Calculated properties

crystal; space group; theory; theoretical Eg [eV]
Hf₂ScKO₆; Imm2, orthorhombic; DD-r2SCANH; 6.55